Computed values

- Cr [No. 229]: PBE (remark: doubtful) unit-cell parameter a 2.848 Å, crystallographic density Dx 7.478 g/cm3, mean nearest-neighbour (NN) spacing 2.466 Å; vs experiment: a = 2.88 Å (bulk), density 7.2 g/cm³ (bcc)